Calculated properties

ordered FeSn₀.₅Ge₀.₅ (P6̄m2); PET-OMat-S (machine-learned potential); elastic constant C44: 55.69 GPa
ordered PbS₀.₂₅Se₀.₂₅Te₀.₅ (P1̄); PBE; lattice constant a: 4.477 Å; lattice constant b: 7.754 Å; lattice constant c: 7.756 Å